DFT results

With r2SCAN+rVV10, we obtain for ordered MoTe$_{1.5}$Se$_{0.5}$ (Pm, #6) a calculated band gap of the monolayer of 0.00 eV.

With r2SCAN+rVV10, we obtain for germanium antimonide (R-3m, #166) a calculated band gap of the monolayer of 0.79 eV, a calculated minimum direct band gap of the monolayer of 1.52 eV and a calculated monolayer band gap with spin-orbit coupling of 0.58 eV.

Calculations on SrSe$_{2}$F$_{10}$ (C2/c, #15) with r2SCAN+rVV10 yield a calculated band gap of the monolayer of 5.52 eV and a calculated minimum direct band gap of the monolayer of 5.56 eV.

With HSE06 hybrid DFT, we obtain for germanium diphosphide (Pbam, #55) a calculated band gap of the monolayer of 2.06 eV.

With HSE06 hybrid DFT, we obtain for CH5ClNO3PZn (P21/c) a calculated band gap of the monolayer of 6.53 eV.

Calculations on LuTeBr (Pmmn, #59) with HSE06 hybrid DFT yield a calculated band gap of the monolayer of 2.03 eV.

Calculations on Mg2Ga2SeS4 (P-3m1) with HSE06 hybrid DFT yield a calculated band gap of the monolayer of 1.47 eV.

With HSE06 hybrid DFT, we obtain for PaOSeI (R3m, #160) a calculated band gap of the monolayer of 1.71 eV.

Calculations on AlIrCa$_{2}$ (R3m, #160) with r2SCAN+rVV10 yield a calculated band gap of the monolayer of 0.00 eV.

Calculations on HfNa$_{2}$Br$_{6}$ (P-31m, #162) with HSE06 hybrid DFT yield a calculated band gap of the monolayer of 4.74 eV.

With r2SCAN+rVV10, we obtain for SiPF (R3m, #160) a calculated band gap of the monolayer of 2.86 eV and a calculated minimum direct band gap of the monolayer of 3.26 eV.

With HSE06 hybrid DFT, we obtain for PtSe2 (Pbca) a calculated band gap of the monolayer of 2.49 eV.

Calculations on vanadium disulfide (P-6m2, #187) with HSE06 hybrid DFT yield a calculated band gap of the monolayer of 0.93 eV.

With r2SCAN+rVV10, we obtain for PtTe2 (P63mc) a calculated band gap of the monolayer of 0.78 eV, a calculated minimum direct band gap of the monolayer of 1.34 eV and a calculated monolayer band gap with spin-orbit coupling of 0.40 eV.

With HSE06 hybrid DFT, we obtain for C26H22Ag2F14O4S2 (P-1) a calculated band gap of the monolayer of 4.30 eV.

Calculations on boron sulfide (R-3c, #167) with HSE06 hybrid DFT yield a calculated band gap of the monolayer of 2.84 eV.